{"compound": "intermetallic MnCo", "space_group": "Pm3̄m, #221", "system": "+1.5% uniaxial strain along [001]", "method": "GGA-PBEsol", "theoretical band gap Eg [eV]": 0.00}